TaNbV2O6 (space group R3), Ti substituting for V (site 1 of 2), 1 in 8 by r2SCAN meta-GGA (remark: doubtful) -> substitution energy -0.86 eV
Ti4NiGaN2 (space group #187), indium-for-gallium substitution (In_Ga), 1 of 4 replaced by PET-OMat-S (machine-learned potential) -> substitution energy 0.67 eV